Simulation summary

tetragonal Zr3MoC4 in No. 139 was studied in RPA@r2SCAN, where its energy of formation equals -0.7 eV per atom. Ti6RuRh in I4/mmm was studied in r2SCAN+SOC, where its energy of formation equals -0.4 eV per atom. Within DFT (LDA), rhombohedral ordered Si0.5Ge0.1Sn0.4 in No. 160 is found to have an energy of formation of 0.1 eV per atom. Within PET-MAD-S 1.6 (machine-learned potential), orthorhombic BeHg3Se2Te2 in No. 25 is found to have an energy of formation of -0.3 eV per atom. Within DFT-PBEsol, NiPdSi in P4/nmm is found to have an energy of formation of -0.7 eV per atom. Within BLYP, PtCu2 in P-3m1 is found to have an energy of formation of -0.1 eV per atom. Within AM05, trigonal MoCrGaC in No. 164 (remark: doubtful: it includes the strain energy of another functional's geometry) is found to have an energy of formation of -0.2 eV per atom. Within SevenNet-0 (machine-learned potential), rhombohedral Cr2Te3 (chromium(III) telluride) in No. 148 is found to have an energy of formation of -0.3 eV per atom. AmP in R-3m was studied in DFT-r2SCAN (remark: not the ground state), where its energy of formation equals -1.3 eV per atom. monoclinic Pt2TiTeSe5 in No. 8 was studied in optPBE-vdW (remark: doubtful: it relaxed to a cell whose proportions differ from the given one's by over 8%), where its energy of formation equals -0.5 eV per atom. Within DFT-r2SCAN, triclinic CaGe2O5 is found to have an energy of formation of -2.3 eV per atom. Within DFT-r2SCAN, tetragonal Ti4RuFe3 in No. 139 (ordering with I4/mmm symmetry, 42% of pairs unlike) is found to have an energy of formation of -0.4 eV per atom.